LAK on r2SCAN geometries gives a Ga atom (with a share of the trapped electrons; neighbours O at 1.84, 1.89 and 1.90 Å; nearest metal In at 2.60 Å; 2.03 Å from the defect) at an O vacancy holding one H (charge -1; as H on metal; the missing O was bonded to 1 Ga and 3 Zn; nearest metals Zn at 2.0 Å, Ga at 2.0 Å, In at 2.1 Å, Zn at 2.8 Å and Ga at 2.9 Å) in a-InGaZnO4 model prepared by cooling at 3 K/ps (remark: such values missed their lab check; a learned potential made the glass; metals trap two of the electrons, and in HSE06 such forms are almost never as stable as charge +1) a NQCC C_Q for Ga-71 of -17.3 MHz and an EFG tensor asymmetry of 0.36.
r2SCAN with semicore states gives a Ga atom (bonded to 4 O at 1.80 to 1.85 Å) in non-crystalline In-Ga oxide of metal composition In:Ga = 1:1 (quenched sample no. 4, free of defects) (remark: such values missed their lab check; a learned potential made the glass) a NQCC C_Q for Ga-71 of -13.8 MHz.
r2SCAN gives a Ga atom (bonded to 4 O at 1.79 to 1.90 Å) in amorphous phase of In-Ga-Zn-O with 1:3:2 cation stoichiometry (quenched sample no. 7, free of defects) (remark: such values missed their lab check; a learned potential made the glass) a NQCC C_Q for Ga-71 of -19.6 MHz and an EFG tensor asymmetry of 0.62.
HSE06 on r2SCAN geometries gives a Ga atom (bonded to 4 O at 1.80 to 1.86 Å) in amorphous form of Ga2O3 (quenched sample no. 3, free of defects) (remark: such values missed their lab check; a learned potential made the glass) a NQCC C_Q for Ga-71 of -19.1 MHz.
r2SCAN predicts that a Ga atom (bonded to 4 O at 1.80 to 1.87 Å) (the 2nd highest in coupling of 4 such) in amorphous phase of In-Ga-Zn-O with 1:3:6 cation stoichiometry (quenched sample no. 3, free of defects) (remark: such values missed their lab check; a learned potential made the glass) has a NQCC C_Q for Ga-71 of 18.5 MHz and an EFG tensor asymmetry of 0.48.